First-principles data

## RhZn₂Al₆ [P-62m, No. 189], (10-10) surface plane, film 6.1 angstroms in thickness
DFT-HSE06 results
mean density of states in a window of roughly ±0.2 eV centred on EF: 0.330 states/eV per atom

## Hf₃Te₂ [I4/mmm, No. 139], two-dimensional (2D) nanosheet, layer count 1
HISS results
mean density of states in a window of roughly ±0.2 eV centred on EF: 0.272 states/eV per atom

## Sc3HfC2Sb2 [P3m1], (11-20) surface, 5.1 Å film
DFT-HSE06 results
mean density of states in a window of roughly ±0.2 eV centred on EF: 0.315 states/eV per atom

## ScCoCuIn [F-43m, No. 216], (110) surface plane, film 6.6 angstroms in thickness
DFT-PBEsol results
mean density of states in a window of roughly ±0.2 eV centred on EF: 0.759 states/eV per atom
maximum spin magnetic moment on a single atom: 0.000 Bohr magnetons